DFT results

compound  system  method  remark  NQCC C_Q for ¹⁷O [MHz]  EFG asymmetry parameter η
In-Ga-Zn oxide (amorphous, 2:2:1 metal atomic ratio)  O atom (bonded to 1 In and 2 Ga; 3.14 Å from the defect) at interstitial H (charge -1; as H on metal; nearest metals In at 1.7 Å, In at 3.1 Å, In at 3.2 Å, Ga at 3.4 Å and Ga at 3.5 Å)  DFT-r2SCAN  such values missed their lab check; a learned potential made the glass; usually not the lowest form at this charge; includes a lasting rearrangement of the glass  5.70  0.24